[PET-OMat-S (machine-learned potential)] Cd4Se3S in P-43m: average volume per atom = 28.9 Å³ per atom
[WC] Co3LaSi2 in P6/mmm: average volume per atom = 14.1 Å³ per atom